First-principles data

r2SCAN+rVV10 run on C2H13B11KNO [No. 12] (remark: without LO-TO splitting) finished: top optical phonon = 3173 cm⁻¹
r2SCAN+rVV10 run on Sr2ZnSbP [Cmc21], at 600 K finished: lattice thermal conductivity = 1.1 W/(m K), isotopically pure lattice thermal conductivity = 1.1 W/(m K), lattice thermal conductivity in 100 nm grains = 0.92 W/(m K), lattice thermal diffusivity = 0.78 mm²/s, isochoric heat capacity = 1.42 MJ/(m³ K), heat capacity weighted anharmonic linewidth percent of frequency = 3.8
DFT-r2SCAN run on D03 FeCo3, for T = 600 K finished: cubic forces at classical thermal displacements percent of harmonic = 20, four phonon percent of heat carrying phonons scattering = 30, tunnelling percent of conductivity = 3
DFT-r2SCAN run on tetragonal EuVO4 [No. 141] finished: energy of formation = -2.98 eV per atom
HSE06 + SOC run on SrGaSbO5 [C2/c], electrons finished: Seebeck coefficient at 600 K (doping 1e+18 per cm³) = -447 μV/K, Seebeck coefficient at 600 K (doping 1e+19 per cm³) = -254 μV/K, Seebeck coefficient at 600 K (doping 1e+20 per cm³) = -93 μV/K
r2SCAN+U and HSE06 run on SrMn4O8 [No. 12] finished: highest polar longitudinal frequency = 717 cm-1
r2SCAN + SOC run on Hg2GeSiAs4 [No. 82], mobile electrons (remark: The undoped crystal's own electrons and holes change the coefficient by 10 μV/K or more up to 10¹⁸ per cm³ at 300 K, up to 10¹⁸ at 600 K and up to 10¹⁹ at 900 K, and the second set's often at heavier doping and lower temperature too. Those values hang on the gap, and on giving electrons and holes the same relaxation time. r2SCAN usually makes a gap too narrow) finished: Seebeck coefficient at 900 K (doping 1e+18 per cm³) = -54 μV/K, Seebeck coefficient at 900 K (doping 1e+19 per cm³) = -98 μV/K
DFT-r2SCAN run on BaPH [R3m] finished: mean phonon frequency (Ba) = 80 cm-1, mean phonon frequency (P) = 180 cm-1, mean phonon frequency (H) = 1047 cm-1
r2SCAN+rVV10 run on Rb2KTl3Cl6 [No. 12] finished: rms displacement along one axis at 0 K (Rb) = 0.056 Å, rms displacement along one axis at 0 K (K) = 0.067 Å, rms displacement along one axis at 0 K (Tl) = 0.048 Å, rms displacement along one axis at 0 K (Cl) = 0.071 Å
HSE06 + SOC run on Li16Ta2ON8 [No. 148], p-type conduction finished: highest power factor over relaxation time (300 K) = 17 ×10¹⁰ W/(m K² s), highest power factor over relaxation time (600 K) = 19 ×10¹⁰ W/(m K² s), highest power factor over relaxation time (900 K) = 18 ×10¹⁰ W/(m K² s)
HSE06 + SOC run on SiTe2 [No. 122], p-type conduction finished: Seebeck coefficient at 900 K (doping 1e+18 per cm³) = 605 μV/K, Seebeck coefficient at 900 K (doping 1e+19 per cm³) = 409 μV/K, Seebeck coefficient at 900 K (doping 1e+20 per cm³) = 233 μV/K, Seebeck coefficient at 900 K (doping 1e+21 per cm³) = 119 μV/K
DFT-r2SCAN run on HfCuGe [I4/mmm] finished: rms displacement at 298 K (Hf, c) = 0.064 Å, rms displacement at 298 K (Hf, perpendicular to c) = 0.062 Å, rms displacement at 298 K (Cu, c) = 0.076 Å, rms displacement at 298 K (Cu, perpendicular to c) = 0.088 Å, rms displacement at 298 K (Ge, c) = 0.069 Å, rms displacement at 298 K (Ge, perpendicular to c) = 0.063 Å